First-principles data

* Li₃GaTe₄ (I4̄2m, tetragonal): DFT (r2SCAN) (remark: doubtful: two programs disagree under PBEsol) average volume per atom 29.3 A^3/atom
* IrMn₃Ag₂ (Pm, monoclinic): optB88-vdW magnetization M 0.56 μB per atom